DFT results

Calculations on CsAgF4 (cesium silver fluoride) (P4/mmm, #123) with SevenNet-0 (machine-learned potential) yield an enthalpy of formation of -1.68 eV/atom.
With MS1, we obtain for Ge6H12N3OP (R3m) (remark: doubtful: it includes the strain energy of another functional's geometry) an enthalpy of formation of -0.06 eV/atom.
With DD-r2SCANH, we obtain for Zn2LaBiO6 (zinc lanthanum bismuth oxide) (R-3, #148) (strained +5.4% in shear between [11-20] and [1-100]) a calculated energy band gap of 4.10 eV.
With PET-OMat-S (machine-learned potential), we obtain for the Mg-Ta-Ni-Pd compound Mg4Ta2Ni3Pd3 (P4/mmm, #123) a wavenumber of the lowest-lying optical phonon at the Brillouin zone centre (negative if imaginary) of 80.36 cm⁻¹.
Calculations on Li2CdSnS4 (lithium cadmium tin sulfide) (I-42m, #121) with PBEsol+D3(BJ) (remark: without LO-TO splitting) yield a highest phonon wavenumber at q = 0 (without LO–TO splitting) of 450 cm⁻¹.
With r2SCAN, we obtain for the Fe-Pt-Pd compound FePt2Pd6 (C2/m, #12) (strained +3% in shear between [001] and [010]) a magnetic moment per atom of 0.63 μB per atom.
Calculations on SnTiSe2Te2 (P3m1) (at 1.5 GPa) with r2SCAN+rVV10 yield a lattice constant a of 3.796 Å, a lattice parameter c of 12.60 Å, a mass density of 6.122 g/cm³, an average nearest-neighbour interatomic distance of 2.703 Å and an avg. NN distance at the Sn site (6 neighbors) of 2.793 Å.
With r2SCAN, we obtain for MgS (magnesium sulfide) (P63mc, #186) a calculated energy band gap of 4.15 eV.
With evGW@r2SCAN, we obtain for cinnabar-type HgSe (strained +1.2% in shear between [11-20] and [1-100]) an onset of the high-absorption region (α ≥ 10/μm) of 2.887 eV, a reflectance at 589 nm of 30.04 %, an optical constant n at 589 nm of 3.419, an optical extinction coefficient at a wavelength of 589 nm of 0.142, an optical constant n at 193 nm of 1.459 and an optical extinction coefficient at a wavelength of 193 nm of 2.134. In the lab, unstrained HgSe (F-43m) shows a refractive index of 3.46 (at 589 nm).
With vdW-DF-cx, we obtain for CdN3 (cadmium nitride) (P21/c, #14) a directional harmonic mean hole mass ⟨1/mh*⟩⁻¹ of 0.415 m_e.
Calculations on BaHfPb2O6 (F-43m) with r2SCAN yield an onset of the high-absorption region (α ≥ 10/μm) of 3.749 eV, a reflectance at 589 nm of 17.44 %, an optical constant n at 589 nm of 2.434, an optical extinction coefficient at a wavelength of 589 nm of 0.000, an optical constant n at 193 nm of 2.058 and an optical extinction coefficient at a wavelength of 193 nm of 1.021.
With LDA, we obtain for the Cu-Hf compound CuHf (Pm-3m, #221) a density of states within about 0.2 eV of the Fermi energy of 1.406 states/eV per atom and a mean Fermi speed of 2.729 10⁵ m/s.
With BEEF-vdW, we obtain for KGaSiS4 (I-4, #82) (remark: doubtful) an effective mass of electrons of 0.62 m_e.
Calculations on Si2HCl5 (P21/c, #14) (ε = +3.6% along [001], all other strain components zero) with rVV10 yield a directional harmonic mean hole mass ⟨1/mh*⟩⁻¹ of 2.682 m_e, a strain energy of 1.202 meV per atom and an axial stress under uniaxial loading (tensile positive) of 0.387 GPa.
With r2SCAN, we obtain for ZnNbVO6 (zinc niobium vanadium oxide) (Cm, #8) (uniaxial strain ε = -2% along [100]) a volume of 11.5 Å3/atom.
With r2SCAN, we obtain for Zn2GaAl3O8 (zinc gallium aluminum oxide) (Cm, #8) an enthalpy of formation of -2.59 eV/atom.